First-principles data

Task: estimate the r2SCAN with HSE06 band edges result for a P-on-Si substitution in andalusite (Al2SiO5) (defect formation energy minimized over growth conditions).
Answer: ΔHf (EF = E_VBM + Eg/2) 0.17 eV

Task: estimate the r2SCAN+rVV10 with HSE06 band edges result for O on Cl's site in AcCl3 (P63/m) (in the growth that favours it most).
Answer: ΔHf (EF = E_VBM + Eg/2) 0.46 eV

Q: What does r2SCAN with HSE06 band edges give for Li on Sr's site in SrCa(CO3)2 (Pmc21) (in the growth that favours it most) (remark: further charges may be stable)?
A: The ΔHf (EF = E_VBM + Eg/2) is -0.04 eV.

Task: estimate the r2SCAN with HSE06 band edges result for Cl on O's site in La2AgP2O (C2/m) (in the growth that favours it most) (remark: further charges may be stable).
Answer: ΔHf (EF = E_VBM + Eg/2) 1.88 eV

Q: What does r2SCAN with HSE06 band edges give for interstitial N in LiBa2ReN4 (P21/m) (in the growth that favours it most)?
A: The ΔHf (EF = E_VBM + Eg/2) is 2.57 eV.

Q: What does r2SCAN with HSE06 band edges give for a Li-on-Cd substitution in wurtz-stannite AgCd2GaS4 (defect formation energy minimized over growth conditions)?
A: The ΔHf (EF = E_VBM + Eg/2) is 0.25 eV.

Q: What does r2SCAN with HSE06 band edges give for a Li-on-Ca substitution in aragonite (CaCO3) (defect formation energy minimized over growth conditions) (remark: further charges may be stable)?
A: The ΔHf (EF = E_VBM + Eg/2) is 0.09 eV.

Task: estimate the r2SCAN with HSE06 band edges result for a Cu-on-Na antisite defect in Na2CuH3 (Cmce, no. 64) (8f position, fractional coordinates 0, 0.05, 0.15, with the compound's decomposition products as reservoirs).
Answer: ΔHf (EF = E_VBM + Eg/2) 1.12 eV

Q: What does r2SCAN+rVV10 with HSE06 band edges give for Zr vacancy in Cs2Ac2ZrSe6 (C2/m) (in the growth that favours it most) (remark: further charges may be stable)?
A: The ΔHf (EF = E_VBM + Eg/2) is 3.71 eV.

Task: estimate the r2SCAN with HSE06 band edges result for a Sn-on-Sb substitution in BaSb2B2O7 (R32, no. 155) (defect formation energy minimized over growth conditions).
Answer: ΔHf (EF = E_VBM + Eg/2) 1.74 eV

Task: estimate the r2SCAN+rVV10 with HSE06 band edges result for Ag vacancy in AgZn2InTe4 (I-42m) (in the growth that favours it most).
Answer: ΔHf (EF = E_VBM + Eg/2) 0.04 eV

Task: estimate the r2SCAN with HSE06 band edges result for O on F's site in PtF4 (Fdd2) (site 16b at 0.12 0.09 0.26, in the growth that favours it most).
Answer: ΔHf (EF = E_VBM + Eg/2) 0.86 eV

Task: estimate the r2SCAN+rVV10 with HSE06 band edges result for an In-on-Se antisite defect in chalcopyrite AgInSe2 (I-42d, no. 122) (defect formation energy minimized over growth conditions).
Answer: ΔHf (EF = E_VBM + Eg/2) 2.29 eV

Q: What does r2SCAN+rVV10 with HSE06 band edges give for Te on Cd's site in Cd4Te3Se (Pmm2) (site 1a at 0 0 0, in the growth that favours it most) (remark: further charges may be stable)?
A: The ΔHf (EF = E_VBM + Eg/2) is 1.40 eV.

Task: estimate the r2SCAN with HSE06 band edges result for a Si-on-Be antisite defect in barylite-1O (BaBe2Si2O7) (defect formation energy minimized over growth conditions) (remark: further charges may be stable).
Answer: ΔHf (EF = E_VBM + Eg/2) 0.44 eV

Q: What does r2SCAN with HSE06 band edges give for a F-on-O substitution in Bi3Al5O12 (Ia-3d, no. 230) (defect formation energy minimized over growth conditions) (remark: further charges may be stable)?
A: The ΔHf (EF = E_VBM + Eg/2) is 0.91 eV.

Q: What does r2SCAN with HSE06 band edges give for a C-on-P substitution in chalcopyrite Ga2AsP (defect formation energy minimized over growth conditions)?
A: The ΔHf (EF = E_VBM + Eg/2) is 1.16 eV.

Task: estimate the r2SCAN+rVV10 with HSE06 band edges result for Pb on Bi's site in BiI3 (P-31m) (in equilibrium with the phases into which the crystal would decompose).
Answer: ΔHf (EF = E_VBM + Eg/2) 0.58 eV

Q: What does r2SCAN with HSE06 band edges give for a S-site vacancy in BaAg2S2 (P-3m1, no. 164) (defect formation energy minimized over growth conditions) (remark: further charges may be stable)?
A: The ΔHf (EF = E_VBM + Eg/2) is 2.31 eV.

Task: estimate the r2SCAN+rVV10 with HSE06 band edges result for a F-on-S substitution in wurtzite CdS (P63mc, no. 186) (defect formation energy minimized over growth conditions).
Answer: ΔHf (EF = E_VBM + Eg/2) 0.52 eV

Q: What does r2SCAN+rVV10 with HSE06 band edges give for interstitial Ge in SnGeTe2 (R3m, no. 160) (defect formation energy minimized over growth conditions) (remark: further charges may be stable)?
A: The ΔHf (EF = E_VBM + Eg/2) is 0.83 eV.

Q: What does r2SCAN with HSE06 band edges give for a Li-on-Mg substitution in orthoenstatite MgSiO3 (8c site (0.14, 0.12, 0.51), most favorable growth conditions for this defect) (remark: further charges may be stable)?
A: The ΔHf (EF = E_VBM + Eg/2) is -0.10 eV.

Task: estimate the r2SCAN with HSE06 band edges result for a N-on-O substitution in β-MgSO4 (4c site (0.35, 0.25, 0.46), most favorable growth conditions for this defect).
Answer: ΔHf (EF = E_VBM + Eg/2) 2.53 eV

Task: estimate the r2SCAN with HSE06 band edges result for a Cu-site vacancy in Cu2CdGeSe4 (Pmn21, no. 31) (defect formation energy minimized over growth conditions).
Answer: ΔHf (EF = E_VBM + Eg/2) 0.21 eV